r2SCAN gives TaCoNi in Imma a magnetic moment of 0.00 μB per atom.